Computed values

Compound  Space group  Case  Theory  Λ<sub>median</sub> of heat-carrying phonons [nm]  v<sub>median</sub> of heat-carrying phonons [km/s]  Median relaxation time τ of the heat carriers [ps]
Ca<sub>4</sub>BiAsO  I4mm  absolute temperature 300 K  r2SCAN  36  2.4  14
CaAl2Si2-type BaMg2As2  P-3m1  at 300 K  r2SCAN+rVV10  43  2.4  16